Computed values

With r²SCAN+rVV10, we obtain for the reaction P=O + H2 → P(H)-OH of one molecule with one P=O bond in P-doped amorphous SiO2 (PSG) with eight Si atoms for every P atom (simulation cell Si₃₂P₄O₇₄) (at one 1.45 Å bond picked for a low product, with the attacked P bonded to 4 O, and the double bond's O to 1 P, with the molecule beside it, before it reacts) (remark: the glass is a bond-switching model) a distance from the attacked P to the double bond's O of 1.45 Å, a P–H distance (attacked atom to the molecule's attacking atom) of 4.48 Å, a distance between the molecule's attacking and transferred hydrogen atoms of 0.74 Å and a distance between the O of the double bond and the transferred H of 3.66 Å.